Computed values

Within DFT-PBE, VNi9Ga2 in P4/mmm, tetragonal is found to have a maximum local spin moment of 0.000 μB. LaYAl2O6 in I-42m, tetragonal (under 4 GPa) was studied in DFT-PBEsol, where its volumetric change equals -1.852 %.